First-principles data

1. interstitial H near the interface of HfO2/SiO2 on Si(110), 2.7 Å into the amorphous SiO2 from interface 4, the lower (110) face of Si against SiO2, bonded to 1 O at charge +1, bonded to 1 H at charge -1: HISS (remark: one site in one model; a metastable level in HSE06; the defect moves or rebonds away from this site; the same calculation in HSE06 missed its lab check) (0/-1) charge transition level above the Si VBM 1.17 eV
2. near-interface Si vacancy in Si3N4/Si(001), 3.8 Å into the Si from interface 1: hybrid DFT (HSE06) (remark: one site in one model; the defect moves or rebonds away from this site; includes a wider rearrangement of the stack; the carrier is trapped on other atoms nearby; this method missed its lab check) (0/-1) charge transition level above the Si VBM 0.65 eV, (-1/-2) charge transition level above the Si VBM 0.97 eV